* gaseous Co(iPr-amd)2, name: bis(N,N'-diisopropylacetamidinato)cobalt: PBE0-D3(BJ)//ωB97X-D3(BJ) (remark: not checked against measurements; the double hybrid and the other functionals disagree; the ion is at best metastable) electron affinity (adiabatic) -0.21 eV, anion VDE 0.45 eV
* single-layer WSe2 with an amorphous HfO2 overlayer, added F atom (bonded to 2 W at 2.10 to 2.11 Å with an angle of 100°; 2.1 Å into the monolayer WSe2 from the interface) at a Se vacancy with added 2 F (charge -1; spin moment 1 μB; 1.3 Å into the monolayer WSe2 from the interface) in a stack: HSE06 on HSE06+D3(BJ) geometries (remark: one small model of the interface) ground-state intrinsic atomic orbital charge q_IAO of F -0.48 e
* Ga vacancy near the SiO2/GaN(1-100) interface, GaN side of interface 1, depth 6.3 Å, 4 N first neighbours: hybrid DFT (HSE06) (remark: one site in one model; this method missed its lab check) Et − Ev (0/-1), GaN 1.44 eV, E_CBM(GaN) − ε(0/-1) 1.77 eV, thermodynamic transition level ε(0/-1) relative to the valence band maximum of amorphous SiO2 2.34 eV, depth of the (0/-1) defect level below the conduction band edge of amorphous SiO2 5.14 eV, Et − Ev (-1/-2), GaN 1.85 eV, E_CBM(GaN) − ε(-1/-2) 1.36 eV
* rutile-structured GeO2 (110) surface without adsorbates, etch step COF2(g) → COF (on 1 O) + F (on 1 Ge) (COF2 breaking its C-F bond), 1.07 nm² surface cell: HSE06-D3(BJ)//r²SCAN+rVV10 (remark: sensitive to the slab's thickness) calculated thin-slab bandgap (before the etch step, surface states included) 3.49 eV, energy of the highest occupied state of the initial slab, referenced to vacuum -9.17 eV, lowest unoccupied level of the slab relative to the vacuum level before reaction -5.68 eV, calculated electronic band gap of the thin slab in the transition structure, with surface states included 3.53 eV, calculated HOMO–LUMO gap of the thin slab with the reaction products adsorbed, including surface states 3.53 eV
* monoclinic ZrO2, C_O-C_O associate, charge -1, spin 1/2, on the O site with 4 Zr at a mean 2.21 Å and the O site with 3 Zr at a mean 2.09 Å, about C1 symmetry, nucleus: C with 1 C at 1.44 Å and 3 Zr at 2.17 to 2.26 Å, part of the defect and with the most spin: DD-PBE0 on HSE06 geometries (remark: this charge is never the stable one) A_iso(¹³C) 17.6 MHz, axial component b of the carbon-13 hyperfine tensor (A∥ = a + 2b) 28.1 MHz, atomic spin population (Voronoi partitioning) 0.354 electrons
* GaAs(110) clean surface, reaction Ga(CH3)3(g) → Ga(CH3)2* + CH3* (dissociative adsorption; Ga(CH3)2 goes to the As atom and CH3 to the Ga atom) at two top atoms that face each other across a trough (bare Ga and bare As), 1.35 nm² surface cell: rev-vdW-DF2//r²SCAN+rVV10 (remark: not checked against measurements) overall reaction energy, from the separated reactants to the product -0.87 eV
* cubic diamond (C), H_i-Mg_C associate, minimum-energy configuration at every charge state: hybrid DFT (HSE06) minimum principal component of the elastic dipole tensor, charge state -1, Fermi level at the valence band maximum (positive for expansion) 24.8 eV, intermediate principal component of the defect elastic dipole in charge state -1, Fermi energy at the valence-band maximum, positive for a defect that expands the host 42.6 eV, largest principal value of the elastic dipole tensor in charge state -1 with the Fermi level at the VBM (positive for lattice expansion) 46.0 eV
* wurtzite AlN (P63mc), C on N's site next to C on N's site, charge +3, Cs symmetry, local vibrational mode: the only one, mainly a stretch of C-C: DFT (r2SCAN) Δω_harm (¹²C→¹³C at both defect C atoms) -56.0 cm-1